DFT results

crystal, space group, system, functional, result
YSc2Pd3, No. 123, -, PBEsol, "elastic constant C33 169.3 GPa; elastic constant C44 39.38 GPa; Drude plasma energy (mean over directions) 5.864 eV; Drude plasma energy (in the basal plane) 5.972 eV; Drude plasma energy (along c) 5.643 eV; resistivity times mean free path, ρλ (mean over directions) 8.941 10⁻¹⁶ Ω m²"
Zr2CuZn6, No. 191, on the lattice of Zr2AgZn6, SCAN, density of states within about 0.2 eV of the Fermi level 0.579 states/eV per atom
TiPdAg2, No. 59, -, PBEsol, elastic Debye temperature 303.4 K
Cd2Zn5Se7, No. 160, -, PBEsol, mean electron effective mass 0.08 electron masses